First-principles data

Ni2GeSi (P21), (100) surface, 4.6 Å film by r²SCAN → surface energy per unit area 0.72 J/m^2
(311)-oriented Rh surface (Fm-3m), thickness t = 4.6 Å by MEAM (force field) → surface energy per unit area 2.95 J/m^2
(0001)-oriented hexagonal MoSi2 surface, thickness t = 4.4 Å by rev-vdW-DF2 (remark: doubtful: it includes the strain energy of another functional's geometry) → surface energy per unit area 2.34 J/m^2
(11-20)-oriented EuSrAsI surface (R3m), thickness t = 8.9 Å by r²SCAN (remark: doubtful: it includes the strain energy of another functional's geometry) → surface energy per unit area 0.70 J/m^2
SnGeSeTe (P4mm), (110) surface, 11.8 Å film by TPSS (remark: doubtful: it includes the strain energy of another functional's geometry) → surface energy per unit area 0.12 J/m^2
(001)-oriented HfZrO4 surface (P21), thickness t = 5.3 Å by PET-OMat-S+D3(BJ) (machine-learned potential) → surface energy per unit area 2.41 J/m^2
(11-20)-oriented ZrRuN2 surface (R-3m), thickness t = 8.3 Å by CHGNet 0.3.0 (machine-learned potential) → surface energy per unit area 0.40 J/m^2
(11-20)-oriented ScAlN2 surface (R-3m), thickness t = 4.5 Å by GGA-PBEsol → surface energy per unit area 3.11 J/m^2
(11-20)-oriented CuPt-ordered InAlP2 surface (R3m), thickness t = 4.0 Å by PET-MAD-S 1.6 (machine-learned potential) → surface energy per unit area 0.67 J/m^2
(11-20)-oriented SrCdSnH2 surface (P3m1), thickness t = 14.2 Å by RPBE → surface energy per unit area 0.37 J/m^2
(11-20)-oriented Si2CGe surface (R3m), thickness t = 8.4 Å by GGA-PBEsol (remark: doubtful: the cells may differ in a second way, such as a distortion that only some of them made, so their differences needn't come from the stated change) → surface energy per unit area 0.65 J/m^2
(111)-oriented L12 La3In surface (Pm-3m), thickness t = 8.8 Å by SevenNet-0 (machine-learned potential) → surface energy per unit area 0.50 J/m^2